Simulation summary

compound & space group & theory & result \\
\hline
ordered Hf0.5Zr1.5TaN3 & P-6m2, no. 187 & PBEsol & formation energy -1.65 eV per atom \\
LuSbO4 & I41/a, no. 88 & PBEsol+U & mean electron effective mass 0.32 electron masses \\